Calculations on TlPN2 (space group Fd-3m) with hybrid DFT (HSE06) (remark: doubtful) yield a harmonic average of the effective mass of holes over crystal directions of 0.695 m₀.
When Ag3Sn (Pmmn) is measured, a = 2.99, c = 4.81 Å (on the paper's own axes). Calculations on ε-Ag$_3$Sn (-0.75% [010] uniaxial strain) with DFT (r2SCAN) (remark: doubtful: the k-mesh, or the interpolation on it, may be too coarse) yield a lattice parameter a of 4.830 Å, a unit-cell parameter b of 5.960 Å and a c of 5.221 Å.
Calculations on Mg$_3$SnS$_4$ (space group #123) (+5.4% [100]/[001] shear strain) with hybrid DFT (HSE06) yield a lowest zone-center optical phonon frequency (negative if imaginary) of 56.12 cm⁻¹.
Calculations on VSbO$_5$ (space group #129) with PET-OMat-S+D3(BJ) (machine-learned potential) yield a bulk modulus K of 56 GPa.